Simulation summary

Crystal  Symmetry  System  Functional  Result
lone antimony atom on a free-standing one-layer h-BN membrane with a 21.8° pentagon/heptagon tilt grain boundary of the N-N bonded type  -  where it lands from below  r2SCAN+rVV10  Bader charge of Sb 1.13 e; Hirshfeld-partitioned spin magnetization on Sb 0.80 μ_B; total magnetisation 1 μ_B; r$_{min}$(Sb–N) 2.02 angstrom
cubic silicon  Fd$\bar{3}$m, no. 227  Sb solute atom at an Si lattice site, coherent TB on (111),, charge 0, with its carrier, as in a heavily doped crystal  r2SCAN (VASP)  Q$_{Bader}$(Sb), site nearest the fault plane -0.4 e; closest antimony–silicon contact at the position nearest the plane of the fault 2.562 angstrom; off-center displacement of Sb at the site closest to the fault plane 0.00 angstrom; net atomic charge of Sb from Bader analysis, far from the fault -0.4 e; shortest Sb–Si bond length far from the fault 2.561 angstrom; distance of the Sb atom from its ideal site in the bulk-like region far from the fault 0.00 angstrom